Relaxed structures from a DFT study of the aqueous cleavage of the Sc-N bond of ScF2(H2O)-NHSc(OH)2(H2O) (a cluster model of ScN) by HF; 3 further explicit waters

They can include metastable forms and fragments. Learned potentials proposed many of the starting structures.

The reactants' complex (3 F, 14 H, 1 N, 7 O and 2 Sc atoms, singlet), relaxed in B3LYP-D4 in a continuum of water:
27
pbc="F F F"
O -3.482 0.401 0.733
Sc -1.606 -0.031 0.458
O -0.8 0.045 2.309
O -1.897 -0.301 -1.722
N -0.355 1.7 -0.053
Sc 1.767 1.332 -0.023
O 2.338 -0.726 0.157
F 1.885 1.162 -1.969
F 2.895 2.854 0.229
F 1.037 -2.506 -1.011
O 1.51 1.113 2.155
O -1.085 -2.137 0.283
O 0.36 -0.851 -2.941
H -3.864 0.69 1.573
H -0.923 -0.648 2.973
H -2.367 0.408 -2.187
H -1.062 -0.491 -2.259
H -0.562 2.431 0.637
H 1.834 -1.472 -0.33
H 2.536 -1.059 1.047
H 0.598 0.672 2.34
H -0.645 2.081 -0.959
H 1.549 1.919 2.692
H -0.997 -2.616 1.122
H -0.237 -2.337 -0.246
H 0.648 -1.55 -2.299
H 0.926 -0.082 -2.707

The products' complex (3 F, 14 H, 1 N, 7 O and 2 Sc atoms, singlet), relaxed in B3LYP-D4 in a continuum of water:
27
pbc="F F F"
O -1.661 -0.794 0.527
Sc -0.591 -0.865 -1.369
O -1.191 0.981 -1.757
O -1.538 -2.399 -2.069
N 0.871 -0.744 -3.134
Sc 0.824 1.935 1.861
O -0.44 0.453 2.426
F 1.979 1.348 0.354
F 0.441 3.706 2.56
F 2.213 1.573 3.188
O -0.524 2.586 0.199
O 1.237 -1.089 -0.248
O 0.993 -1.849 2.305
H -1.996 -1.628 0.889
H -1.069 1.416 -2.612
H -2.231 -2.479 -2.739
H -1.311 3.098 0.435
H 1.561 0.004 -3.022
H -1.231 -0.289 1.302
H -0.968 0.558 3.231
H -0.792 1.983 -0.567
H 0.394 -0.568 -4.023
H 1.401 -1.612 -3.258
H 1.638 -0.194 -0.084
H 1.152 -1.49 0.664
H 0.446 -1.039 2.49
H 0.396 -2.599 2.45

An intermediate (3 F, 14 H, 1 N, 7 O and 2 Sc atoms, singlet), relaxed in B3LYP-D4 in a continuum of water:
27
pbc="F F F"
O 2.32 0.783 -1.849
Sc 1.1 -0.155 -0.625
O 2.088 0.031 1.127
O 2.086 -2.11 -1.218
N -0.261 1.493 -0.011
Sc -1.319 1.198 1.85
O -0.302 -1.695 0.288
F -2.988 0.807 0.851
F -1.173 -0.627 2.576
F -1.958 2.697 2.88
O 0.707 1.468 2.743
O -0.317 -0.511 -2.368
O -2.617 -1.013 -1.043
H 2.345 0.743 -2.814
H 3.052 -0.002 1.203
H 1.963 -2.884 -0.645
H 3.027 -2.097 -1.454
H -0.916 1.689 -0.773
H -1.177 -1.702 -0.165
H -0.528 -1.473 1.221
H 1.365 0.932 2.169
H 0.334 2.325 0.058
H 1.05 2.374 2.785
H -1.254 -0.638 -2.077
H -0.33 0.181 -3.047
H -2.874 -0.328 -0.377
H -3.424 -1.488 -1.287

An intermediate (3 F, 14 H, 1 N, 7 O and 2 Sc atoms, singlet), relaxed in B3LYP-D4 in a continuum of water:
27
pbc="F F F"
O -1.548 -0.652 -1.21
Sc -0.022 0.638 -1.432
O 0.794 -0.055 -3.097
O -0.683 1.909 0.312
N 1.316 -0.255 0.061
Sc 0.65 -1.14 1.97
O -1.015 -2.138 0.831
F 2.026 -0.254 3.043
F 1.575 -2.869 1.821
F -0.732 0.302 2.305
O -1.443 2.089 -2.489
O 1.357 2.43 -1.729
O -0.328 -2.083 3.825
H -0.813 -3.037 0.531
H 0.486 -0.845 -3.561
H -1.947 -1.118 -1.958
H -0.774 1.362 1.143
H 2.021 0.45 0.302
H -1.278 -1.612 -0.001
H -1.511 2.401 0.208
H -1.037 2.746 -3.076
H 1.845 -0.986 -0.428
H -2.168 1.695 -2.999
H 2.178 2.292 -2.228
H 1.601 2.965 -0.957
H 0.182 -2.737 4.329
H -0.731 -1.498 4.486

The products' complex (3 F, 14 H, 1 N, 7 O and 2 Sc atoms, singlet), relaxed in B3LYP-D4 in a continuum of water:
27
pbc="F F F"
O 1.435 -0.251 -3.743
Sc 0.426 -0.155 -2.055
O 0.12 1.554 -1.044
O -0.979 -1.199 1.264
N -1.523 0.25 -3.222
Sc 0.473 -0.386 2.708
O -1.412 0.411 3.683
F 0.264 -1.915 3.893
F 1.607 0.679 3.88
F 1.905 -1.136 1.563
O 0.28 1.465 1.513
O 2.281 -0.554 -0.919
O -0.4 -1.76 -1.181
H -1.588 1.362 3.601
H -0.758 -1.448 0.298
H -1.896 -0.887 1.275
H 0.205 1.512 0.492
H -1.482 1.111 -3.775
H -1.577 0.189 4.613
H 1.225 0.219 -4.561
H -0.454 2.271 -1.346
H -1.744 -0.504 -3.878
H -2.332 0.342 -2.602
H 2.177 -0.769 0.049
H 3.02 0.069 -0.99
H -0.111 -2.675 -1.299
H 0.839 2.207 1.785

The reactants' complex (3 F, 14 H, 1 N, 7 O and 2 Sc atoms, singlet), relaxed in B3LYP-D4 in a continuum of water:
27
pbc="F F F"
O -2.003 -0.865 -1.543
Sc -1.982 -0.211 0.534
O -3.849 0.299 0.709
O -1.181 -1.984 1.023
N -0.554 1.33 -0.059
Sc 1.552 0.761 0.216
O 3.653 -0.056 0.349
F 2.371 2.509 0.202
F 1.217 0.544 2.15
F 0.249 -1.341 -2.566
O 1.134 -1.406 -0.093
O -1.383 0.427 2.589
O 1.701 0.654 -2.004
H -2.547 -0.376 -2.18
H -4.605 -0.111 1.148
H -1.112 -1.057 -1.999
H -1.146 -2.273 1.945
H -0.718 2.175 0.499
H 3.821 -0.971 0.074
H 4.399 0.468 0.015
H 0.868 -1.567 -1.036
H -0.707 1.612 -1.032
H 0.332 -1.723 0.428
H -1.731 1.274 2.909
H -0.394 0.507 2.604
H 1.118 -0.08 -2.379
H 1.498 1.46 -2.502
